Computed values

Task: estimate the HSE06 with spin–orbit coupling result for K4P3 in No. 63.
Answer: undoped electrical conductivity over relaxation time at 300 K 49 ×10¹⁸ per Ω m s, undoped electrical conductivity over relaxation time at 600 K 49 ×10¹⁸ per Ω m s and undoped electrical conductivity over relaxation time at 900 K 48 ×10¹⁸ per Ω m s

Q: What does HSE06 with spin–orbit coupling give for n-type carriers in BaSr2Hf2O7 in No. 139?
A: The maximum S²σ/τ at 300 K is 5.5 ×10¹⁰ W/(m K² s), the maximum S²σ/τ at 600 K is 12 ×10¹⁰ W/(m K² s) and the maximum S²σ/τ at 900 K is 23 ×10¹⁰ W/(m K² s).

Q: What does r2SCAN give for CuSbF7 in Imma?
A: The maximum phonon frequency is 724 cm-1, the highest longitudinal-optic mode frequency at the Brillouin zone centre is 724 cm-1, the average phonon frequency is 293 cm-1, the first-moment Debye temperature is 561 K, the largest gap in the vibrational density of states (VDOS) is 61 cm-1 and the E_ZPE is 54.4 meV per atom.

Task: estimate the r2SCAN result for half-Heusler TiPtGe in No. 216.
Answer: highest electromechanical coupling k² in the thickness-shear mode 0.0 %, maximum e31,f 0.00 C/m² and highest figure of merit for piezoelectric energy harvesting 0 GPa